Q: What does PET-OMat-S (machine-learned potential) give for aluminum (Fm-3m)?
A: The bulk modulus is 76 GPa.
When Al (Fm-3m) is measured, the bulk modulus is 76 GPa (fcc).

Task: estimate the SevenNet-0+D3(BJ) (machine-learned potential) result for SiCO4 (C2221).
Answer: bulk modulus 53 GPa

Q: What does EAM (force field) give for CoAg3 (Pm-3m) (remark: not the ground state)?
A: The bulk modulus is 126 GPa.

Q: What does PET-OMAD-S (machine-learned potential) give for Ta5Sb3As (Cm)?
A: The bulk modulus is 116 GPa.

Q: What does SevenNet-0+D3(BJ) (machine-learned potential) give for Li4GeS4 (Cmcm)?
A: The bulk modulus is 39 GPa.

Task: estimate the EAM (force field) result for Ni2Cu3 (C2/m).
Answer: bulk modulus 154 GPa

Task: estimate the DFT (PBE) result for Sc3In2AlN6 (C2/m).
Answer: bulk modulus 186 GPa

Q: What does DFT (PBEsol) give for Cd3Hg3Se5Te (P3m1)?
A: The bulk modulus is 49 GPa.

Task: estimate the Stillinger-Weber (force field) result for Hg2SSe (P3m1).
Answer: bulk modulus 59 GPa

Q: What does SevenNet-l3i5 (machine-learned potential) give for BaCoNiAs2 (I-4m2)?
A: The bulk modulus is 61 GPa.

Task: estimate the PET-OMat-S (machine-learned potential) result for Mn3Fe (Pm-3m).
Answer: bulk modulus 178 GPa

Q: What does DFT (PBEsol) give for Co4HfZrSi4 (Cmmm)?
A: The bulk modulus is 203 GPa.

Q: What does PET-OMat-S (machine-learned potential) give for Co5Pd2 (R-3m)?
A: The bulk modulus is 184 GPa.

Task: estimate the PET-OMat-S+D3(BJ) (machine-learned potential) result for TiSnPtSe6 (Cm).
Answer: bulk modulus 45 GPa

Task: estimate the SevenNet-0 (machine-learned potential) result for LaCo2Ge (R-3m).
Answer: bulk modulus 91 GPa

Q: What does PET-MAD-S 1.6 (machine-learned potential) give for TiW2CN2 (P-6m2)?
A: The bulk modulus is 274 GPa.

Task: estimate the MACE-MPA-0+D3(BJ) (machine-learned potential) result for MgCdZnO3 (P3m1).
Answer: bulk modulus 110 GPa

Q: What does PET-MAD-S 1.6 (machine-learned potential) give for SnGe4STe4 (R3m)?
A: The bulk modulus is 30 GPa.

Q: What does MEAM (force field) give for Pd2Ni5 (C2/m)?
A: The bulk modulus is 187 GPa.

Q: What does SevenNet-0 (machine-learned potential) give for Nb3Mo3N4 (P4mm)?
A: The bulk modulus is 242 GPa.

Q: What does MACE-MPA-0 (machine-learned potential) give for AuCuSn2 (Pnnm)?
A: The bulk modulus is 74 GPa.

Q: What does DFT (PBE) give for Na2TaNbO6 (P4/m)?
A: The bulk modulus is 141 GPa.

Q: What does MACE-MPA-0 (machine-learned potential) give for CoCuTe4 (P2_1/c)?
A: The bulk modulus is 64 GPa.

Q: What does DFT (PBE) give for Si6C3Sn2Ge (Cm)?
A: The bulk modulus is 99 GPa.